First-principles data

compound, symmetry, case, theory, remark, IP [eV]
Mo2SSe3, "Cm, monoclinic", "freestanding sheet, 2 layers", LDA, doubtful, 5.00